{"compound": "Sn4S5Se2Te", "space_group": "P3m1", "system": "-0.75% uniaxial strain parallel to [11-20]", "method": "r²SCAN+D3(BJ)", "mean transverse strain ε_trans [%]": 0.214}
{"compound": "3R-niobium disulfide", "system": "+1% uniaxial strain parallel to [11-20]", "method": "r²SCAN+D3(BJ)", "mean transverse strain ε_trans [%]": -0.234}
{"compound": "Ga5As2Sb3", "space_group": "I-4m2", "system": "+1.6% uniaxial strain parallel to [110]", "method": "hybrid DFT (HSE06)", "mean transverse strain ε_trans [%]": -0.436}
{"compound": "β-GaSe", "space_group": "P63/mmc", "system": "+2% uniaxial strain along [11-20]", "method": "HSE06+D3", "mean transverse strain ε_trans [%]": -0.603}
{"compound": "Al3PtFe2", "space_group": "P4/mmm", "system": "+1% uniaxial strain parallel to [100]", "method": "DFT (r2SCAN)", "remark": "doubtful: the k-mesh, or the interpolation on it, may be too coarse", "mean transverse strain ε_trans [%]": -0.484}
{"compound": "SnMn2YSi", "space_group": "I4mm", "system": "+2% uniaxial strain parallel to [110]", "method": "DFT-PBEsol", "mean transverse strain ε_trans [%]": -0.471}
{"compound": "HgNa4P2", "space_group": "R-3m", "system": "+0.75% uniaxial strain parallel to [0001]", "method": "DFT-PBEsol", "mean transverse strain ε_trans [%]": -0.131}
{"compound": "NiCaSi2", "space_group": "P63/mmc", "system": "+1% uniaxial strain parallel to [0001]", "method": "DFT (r2SCAN)", "mean transverse strain ε_trans [%]": -0.114}
{"compound": "magnesium metagermanate ilmenite", "system": "-0.5% uniaxial strain parallel to [0001]", "method": "hybrid DFT (HSE06)", "mean transverse strain ε_trans [%]": 0.082}
{"compound": "willemite-type zinc germanate", "system": "-2% uniaxial strain parallel to [0001]", "method": "hybrid DFT (HSE06)", "mean transverse strain ε_trans [%]": 0.623}
{"compound": "TiZnAl", "space_group": "P63/mmc", "system": "-2% uniaxial strain along [1-100]", "method": "DFT (r2SCAN)", "mean transverse strain ε_trans [%]": 0.483}
{"compound": "GaLaN2", "space_group": "P3121", "system": "-3.6% uniaxial strain parallel to [0001]", "method": "hybrid DFT (HSE06)", "mean transverse strain ε_trans [%]": 0.912}
{"compound": "Mo2CrNbC2N2", "space_group": "P-3m1", "system": "-1.5% uniaxial strain parallel to [11-20]", "method": "DFT (r2SCAN)", "mean transverse strain ε_trans [%]": 0.366}
{"compound": "Ge2As2Te5", "space_group": "P-3m1", "system": "+0.5% uniaxial strain parallel to [0001]", "method": "r²SCAN+rVV10", "mean transverse strain ε_trans [%]": -0.089}
{"compound": "In5N2As2Sb", "space_group": "R3m", "system": "+2% uniaxial strain along [0001]", "method": "DFT (r2SCAN)", "mean transverse strain ε_trans [%]": -0.510}
{"compound": "PtPdLa2Ge2N2", "space_group": "P-4m2", "system": "+1.6% uniaxial strain parallel to [110]", "method": "DFT (r2SCAN)", "mean transverse strain ε_trans [%]": -0.495}
{"compound": "molybdenum mononitride (MoN)", "space_group": "P63/mmc", "system": "+2.4% uniaxial strain parallel to [1-100]", "method": "DFT (r2SCAN)", "mean transverse strain ε_trans [%]": -0.548}
{"compound": "Cd5OTe4", "space_group": "I-4m2", "system": "-2.4% uniaxial strain parallel to [001]", "method": "DFT (r2SCAN)", "mean transverse strain ε_trans [%]": 0.851}
{"compound": "h-boron nitride", "space_group": "P63/mmc", "system": "+0.5% uniaxial strain parallel to [1-100]", "method": "r²SCAN+rVV10", "mean transverse strain ε_trans [%]": -0.035}
{"compound": "AlGa2In4P7", "space_group": "R3m", "system": "+0.5% uniaxial strain parallel to [1-100]", "method": "DFT (r2SCAN)", "mean transverse strain ε_trans [%]": -0.125}
{"compound": "Hf3ZrCN2", "space_group": "R3m", "system": "+4.5% uniaxial strain along [11-20]", "method": "DFT-PBEsol", "mean transverse strain ε_trans [%]": -1.036}
{"compound": "SrCaCu2As2", "space_group": "P-3m1", "system": "-0.75% uniaxial strain along [0001]", "method": "DFT (r2SCAN)", "mean transverse strain ε_trans [%]": 0.117}
{"compound": "lanthanum fluoride (LaF3)", "space_group": "P63/mmc", "system": "+1% uniaxial strain parallel to [0001]", "method": "DFT-PBEsol", "mean transverse strain ε_trans [%]": -0.202}
{"compound": "Ni2Mo3Nb4", "space_group": "P-3m1", "system": "-2.25% uniaxial strain parallel to [1-100]", "method": "DFT (r2SCAN)", "mean transverse strain ε_trans [%]": 0.885}
{"compound": "Cd2NaCsSb2", "space_group": "P-3m1", "system": "-1.5% uniaxial strain parallel to [1-100]", "method": "DFT (r2SCAN)", "mean transverse strain ε_trans [%]": 0.538}
{"compound": "RuZr2Ge2", "space_group": "P4/mbm", "system": "-0.5% uniaxial strain parallel to [110]", "method": "DFT (r2SCAN)", "mean transverse strain ε_trans [%]": 0.134}
{"compound": "Zn2Au2LaCd", "space_group": "P-3m1", "system": "+1.5% uniaxial strain parallel to [11-20]", "method": "DFT (r2SCAN)", "mean transverse strain ε_trans [%]": -0.529}
{"compound": "hexagonal dichromium nitride", "system": "-2.4% uniaxial strain parallel to [0001]", "method": "DFT (r2SCAN)", "mean transverse strain ε_trans [%]": 0.921}
{"compound": "Cr4NiGaC2", "space_group": "P-6m2", "system": "-0.75% uniaxial strain along [11-20]", "method": "DFT (r2SCAN)", "mean transverse strain ε_trans [%]": 0.191}
{"compound": "V5S4", "space_group": "I4/m", "system": "+0.5% uniaxial strain parallel to [001]", "method": "DFT (r2SCAN)", "mean transverse strain ε_trans [%]": -0.098}
{"compound": "In2S3", "space_group": "R-3c", "system": "-1% uniaxial strain along [11-20]", "method": "hybrid DFT (HSE06)", "mean transverse strain ε_trans [%]": 0.367}
{"compound": "SnIn3Ag8", "space_group": "R3m", "system": "+1% uniaxial strain parallel to [0001]", "method": "DFT (r2SCAN)", "mean transverse strain ε_trans [%]": -0.324}